At the derived from perturbation theory for the dielectric response (r2SCAN) level, orthorhombic VO$_{2}$F (space group Pna2$_{1}$, #33) shows a refractive index for light polarised along the slowest principal axis of 2.53 and a largest principal value of Z*(V) of 7.81 e.
According to derived from perturbation theory for the dielectric response (r2SCAN), cubic HfS$_{2}$ (space group Pa$\bar{3}$, #205) has a refractive index for light polarised along the slowest principal axis of 3.33 and a largest principal value of Z*(Hf) of 7.49 e.
According to derived from perturbation theory for the dielectric response (r2SCAN), trigonal PbHfCl$_{6}$ (space group P$\bar{3}$1c, #163) has a refractive index for light polarised along the slowest principal axis of 2.00 and a largest principal value of Z*(Hf) of 5.79 e.
According to derived from perturbation theory for the dielectric response (r2SCAN), rhombohedral WMoO$_{6}$ (space group R3, #146) has a refractive index for light polarised along the slowest principal axis of 2.41 and a largest principal value of Z*(Mo) of 8.44 e.
According to derived from perturbation theory for the dielectric response (r2SCAN), orthorhombic NaPb$_{2}$SbTe$_{4}$ (space group Cmmm, #65) has a refractive index for light polarised along the slowest principal axis of 4.50 and a mean Born dynamical charge on Sb of 5.27 e.
According to derived from perturbation theory for the dielectric response (r2SCAN), trigonal Tl$_{2}$PdAs$_{2}$Se$_{6}$ (space group P$\bar{3}$, #147) has a refractive index for light polarised along the slowest principal axis of 4.34 and a mean Born dynamical charge on Pd of 0.37 e.
At the derived from perturbation theory for the dielectric response (r2SCAN) level, tetragonal Na$_{2}$TlAlTe$_{4}$ (space group I$\bar{4}$2m, #121) shows a refractive index for light polarised along the slowest principal axis of 3.44 and a mean Born dynamical charge on Tl of 3.32 e.
At the derived from perturbation theory for the dielectric response (r2SCAN) level, MgZr2N2I4 (space group C2/m) shows a refractive index for light polarised along the slowest principal axis of 2.53 and a largest principal value of Z*(Zr) of 6.51 e.